the gas-phase dissociative ionization e⁻ + AlMe2(NHMe) → AlMe(NHMe)⁺ + CH3 + 2 e⁻
functional: CCSD(T)//ωB97X-D3(BJ)
remark: not checked against measurements
thermochemical threshold at 0 K: 9.90 eV

AlN in non-crystalline form, one He atom, at one cell's bottleneck, in a ring of 5 Al and 5 N atoms, centred 1.12 Å from the nearest atom of the undisturbed glass, closest contact He to N 2.02 Å
functional: transition-state theory on r2SCAN+rVV10
remark: not checked against measurements; a learned potential made the glass; bonds of the glass change; uncertain by an order of magnitude or more; a real film may be far more permeable
log₁₀ gas permeability in mol·m/(m²·s·Pa), that cell, dilute limit, 25 °C: -58.7
log₁₀ gas permeability in mol·m/(m²·s·Pa), that cell, dilute limit, 200 °C: -41.9
log₁₀ gas permeability in mol·m/(m²·s·Pa), that cell, dilute limit, 400 °C: -33.4

beta1-NiZn
functional: r2SCAN + Boltzmann transport
remark: this method missed its lab check
a-axis phonon-limited resistivity at 295 K: 4.91 μΩ cm
ρ$_{ph}$ along the c axis at 295 K: 2.48 μΩ cm
average electrical resistivity over crystal directions at 295 K, phonon scattering only: 3.70 μΩ cm

amorphous In-Zn oxide (In:Zn = 1:3), In atom (with a share of the trapped electrons; neighbours O at 2.16, 2.19, 2.22 and 2.28 Å; nearest metal Zn at 2.77 Å; 1.89 Å from the defect) at an O vacancy (charge 0; the missing O was bonded to 2 In and 2 Zn; nearest metals Zn at 1.5 Å, In at 1.9 Å, In at 2.4 Å, Zn at 2.6 Å and Zn at 3.0 Å)
functional: r2SCAN ΔSCF
remark: not checked against measurements; a learned potential made the glass; it may ionize in a larger cell; includes a lasting rearrangement of the glass
In 3d chemical shift in binding energy, referenced to the average of all In sites in the defect-free film: -0.51 eV

cubic Rh [Fm$\bar{3}$m], substitutional Ar (Rh site) at the 1/2⟨110⟩ dislocation of 60° character, Burgers vector 1/2⟨110⟩, line along ⟨110⟩, glide plane (111), one defect per 8.0 Å of line
functional: RPBE on PBEsol geometries
remark: the same calculation in r2SCAN missed its lab check in other metals
defect–dislocation binding energy, positive for attraction: 1.32 eV

Sn_Ti in a-TiN, mean over sites
functional: PBEsol on r2SCAN geometries
remark: not checked against measurements; a learned potential made the glass
energy of substitution with Sn and Ti chemical potentials taken from the bulk elements: 4.81 eV

interstitial B at the Σ5 symmetric tilt grain boundary (210)[001] in NiSi$_2$ with the fluorite (CaF2) structure, one solute atom per 1.30 nm²
functional: RPBE
remark: not checked against measurements; the fracture surfaces are metastable; the cut leaves faces that lie above the crystal's plain ones
ΔW$_{sep}$ per solute atom (Rice-Wang), solute at the most stable site of either fracture surface, negative for embrittlement: 0.36 eV

OH-terminated amorphous HfO$_2$ (6.7 OH nm⁻²), reaction Ta(NMe2)5 → Ta(NMe2)4* + NMe2* (with one of the surface's OH pulled off it and onto the Ta, so that the unit has no bond to the surface; Ta(NMe2)5 = pentakis(dimethylamido)tantalum), 1.19 nm² cell, gas at 10 Pa
functional: transition-state theory on HSE06-D3(BJ)//r2SCAN+rVV10
remark: r2SCAN+rVV10 missed its lab check on sticking probabilities; a lower, reacted state exists; a product has no bond to the surface, and might desorb; crowded by its periodic images; one patch of a glass that a learned potential made; the product can fall back, so it assumes a further step that takes 1 s; with estimated vibrations
log10 of the net turnover frequency in s⁻¹ at 150 °C, neglecting competing reactions: -2.2
log10 of the net turnover frequency in s⁻¹ at 250 °C, neglecting competing reactions: -4.6
log10 of the net turnover frequency in s⁻¹ at 350 °C, neglecting competing reactions: -6.5
log10 of the net turnover frequency in s⁻¹ at 450 °C, neglecting competing reactions: -7.8

bare Ru(0001), reaction HfCp(OMe)3 → Hf(C5H5)(OMe)2* + OMe* (HfCp(OMe)3 = (cyclopentadienyl)trimethoxohafnium), 1.01 nm² cell
functional: r2SCAN+rVV10
remark: not checked against measurements
ΔE$_{rxn}$ (separated reactants → adsorbed products, surface annealed): -2.85 eV

orthorhombic ZrIr [Cmcm], averaged over orientations, single crystal with fully diffuse surfaces
functional: r2SCAN + spin-orbit coupling + a Boltzmann size-effect model
remark: not checked against measurements; its bulk resistivity comes from a calculation that missed its lab check
square-wire resistivity at 295 K and 5 nm linewidth: 91.5 μΩ cm
square-wire resistivity at 295 K and 10 nm linewidth: 59.1 μΩ cm
square-wire resistivity at 295 K and 20 nm linewidth: 42.7 μΩ cm
square-wire resistivity at 295 K and 50 nm linewidth: 33.0 μΩ cm

aqueous Si-N scission with HF$_2$⁻ as the etching species (Si(OH)$_3$-N(CH$_3$)$_2$ cluster for SiCN), 3 further explicit waters, etchant at 1 mol/L, associative path
functional: ωB97M-V/SMD//B3LYP-D4
remark: this method missed its lab check
Gibbs free energy of the reactant complex relative to the separated reactants at 25 °C: -8.5 kJ/mol
activation free energy from the separated reactants to the first transition state (Si–F bond formation) at 25 °C: 14.7 kJ/mol
Gibbs energy of the addition intermediate at 25 °C measured from the isolated reactants: -45.0 kJ/mol
G(TS2) − G(separated reactants) for Si–N bond breaking with H transfer at 25 °C: -36.7 kJ/mol
G(product complex) − G(separated reactants) at 25 °C: -70.4 kJ/mol

(Zn, Hf)-codoped GaN in the rocksalt structure (16.7% and 16.7% of cation sites, respectively), stress-free, one quasi-random Ga32Zn8Hf8N48 cell
functional: r2SCAN+rVV10
effective coordination number around Ga: 5.8
average bond length of Ga: 2.120 Å
effective coordination number around Hf: 5.9
average bond length of Hf: 2.175 Å
effective coordination number around Zn: 5.8
average bond length of Zn: 2.196 Å

the Σ35 (513)[11-2] symmetric tilt grain boundary in rock-salt TiN
functional: r²SCAN
remark: not checked against measurements
work of separation, W$_{sep}$: 2.88 J/m2

SiO$_2$ on fully strained Si$_{0.75}$Ge$_{0.25}$(001) (a$_∥$ = a_Si), Si dangling bond (backed by two Si and one Ge, a model of the Pb1 centre) near the interface, 1.0 Å into the Si0.75Ge0.25 from interface 1
functional: TASK
remark: one site in one model; one charge is only metastable; the same calculation in HSE06 failed its lab check on Si and SiC
(+1/0) charge transition level above the VBM of Si$_{0.75}$Ge$_{0.25}$: -0.42 eV

dissociation of SnF$_3$I⁻ into SnF$_3$⁻ and I in the gas phase
functional: ωB97M-V//ωB97X-D3(BJ)
remark: not checked against measurements
energy of dissociation at 0 K: 0.91 eV

reaction CH3CH2CH2CH* → CH3CH2CH2C* + H* on Si-terminated ZrSi2(021) (axes c < a < b)
functional: RPBE//rev-vdW-DF2
activation energy from the adsorbed reactant: 0.83 eV